DFT results

Formula & Space group & Functional & Enthalpy of formation [eV per atom] \\
\hline
tetragonal Al2Co & No. 123 & r2SCAN meta-GGA & -0.4 \\
orthorhombic BiCa4SSb & No. 63 & r²SCAN+rVV10 & -1.4 \\
tetragonal BaGe4Ru4 & No. 87 & r2SCAN meta-GGA & -0.3 \\
monoclinic CaN3W & No. 12 & r2SCAN meta-GGA & -0.8 \\
Ca2Cu3In5 & Cmc21 & r2SCAN meta-GGA & -0.3 \\
cubic AmCl6Fr2Rb & No. 225 & r²SCAN+rVV10 & -2.3 \\
monoclinic Ba3CaSr3 & No. 12 & r2SCAN meta-GGA & 0.0 \\
Fr4AmO5 & C2 & r2SCAN meta-GGA & -1.8 \\
cubic Ba4O19Sb6 & No. 197 & r2SCAN meta-GGA & -2.1 \\
orthorhombic H9N3S4W & No. 62 & r²SCAN+rVV10 & -0.4 \\
monoclinic Ag2Li3NpS6 & No. 12 & r2SCAN meta-GGA & -1.0 \\
monoclinic C3Ge3Nb2Ti4 & No. 15 & r2SCAN meta-GGA & -0.8 \\